Calculated properties

Ba2Ir2As2N [P-1] by DFT (r2SCAN) (remark: metallic, and in good metals electrons carry most of the heat) → ratio of bulk modulus to shear modulus 2.40, longitudinal speed of sound 3.64 km s⁻¹, S-wave velocity VS 1.89 km s⁻¹, average sound speed v_avg 2.11 km s⁻¹, Debye temp. 222 K, minimal lattice thermal conductivity (k_min) 0.52 W m-1 K-1
sodium octafluorotantalate [C2/c, #15] by DFT (r2SCAN) → ratio of bulk modulus to shear modulus 2.04, longitudinal speed of sound 4.24 km s⁻¹, S-wave velocity VS 2.31 km s⁻¹, average sound speed v_avg 2.58 km s⁻¹, Debye temp. 333 K, minimal lattice thermal conductivity (k_min) 0.93 W m-1 K-1
Y₈P₄S₃ [C2/m, #12] by DFT (r2SCAN) (remark: metallic, and in good metals electrons carry most of the heat) → ratio of bulk modulus to shear modulus 1.52, longitudinal speed of sound 6.03 km s⁻¹, S-wave velocity VS 3.57 km s⁻¹, average sound speed v_avg 3.95 km s⁻¹, Debye temp. 412 K, minimal lattice thermal conductivity (k_min) 0.90 W m-1 K-1
Ti₄WCo₅ [P4/mmm, #123] by DFT (r2SCAN) (remark: metallic, and in good metals electrons carry most of the heat) → ratio of bulk modulus to shear modulus 1.90, longitudinal speed of sound 6.02 km s⁻¹, S-wave velocity VS 3.35 km s⁻¹, average sound speed v_avg 3.73 km s⁻¹, Debye temp. 468 K, minimal lattice thermal conductivity (k_min) 1.3 W m-1 K-1